Calculated properties

* substitutional zinc (Zn_Hf) near the interface in an amorphous HfO$_2$-on-InGaZn$_4$O$_7$ stack, both layers amorphous, 2.5 Å into the amorphous HfO2 from interface 1, at a site bonded to 7 O: HISS (remark: one site in one model; the same calculation in HSE06 missed its lab check) effective correlation energy U (charge 0) 0.51 eV, effective correlation energy U (charge -1) -0.13 eV
* interstitial H defect in the near-interface region of an amorphous HfO$_2$/monolayer WSe$_2$ stack, 5.3 Å into the amorphous HfO2 from interface 1, bonded to 1 O at charge +1, bonded to 3 Hf at charge -1: HSE06+D3(BJ) (remark: one site in one model; its depth differs with its charge; this method missed its lab check) effective correlation energy U (charge 0) -3.52 eV